{"formula": "wurtzite AlN", "sg": "P6_3mc", "case": "Mg–H complex (Mg_Al–H_i), charge +1, spin 1/2, about Cs symmetry, nucleus: Al with 4 N at 1.87 to 1.91 Å, 1.91 Å from the atom with the most spin, mean of 2 alike", "xc": "PBEsol on HSE06 geometries", "quadrupole coupling eQVzz/h of ²⁷Al [MHz]": 4.32, "net spin on the atom (in its Voronoi cell) [electrons]": -0.001}
{"formula": "α-Al2O3", "sg": "R-3c", "case": "Se-for-O substitution, charge +1, spin 1/2, about C2 symmetry, nucleus: Al with 6 O at 1.85 to 2.04 Å, 4.74 Å from the atom with the most spin, mean of 2 alike", "xc": "hybrid DFT (HSE06)", "remark": "this charge is never the stable one", "quadrupole coupling eQVzz/h of ²⁷Al [MHz]": 3.15, "field-gradient asymmetry η": 0.32, "net spin on the atom (in its Voronoi cell) [electrons]": 0.005, "net s spin on the atom (in its PAW sphere) [electrons]": 0.001, "net p spin on the atom (in its PAW sphere) [electrons]": 0.002, "net d spin on the atom (in its PAW sphere) [electrons]": 0.001}